We ran r²SCAN+rVV10 on AlMe3 adsorbed on GaN(0001), with three F for every four top Ga atoms (coverage 0.95 per nm², intact) (remark: not checked against measurements; the slab has an unscreened polarization field; at best metastable, as a reacted form is lower in r2SCAN+rVV10; a bond of the surface opens) and found that its adsorption energy referenced to half a gas-phase Al2Me6 dimer is -2.95 eV.